Q: What does HSE06 give for C₂H₆ClCuN₇ (space group P2₁/c, #14)?
A: The theoretical least direct gap is 2.74 eV.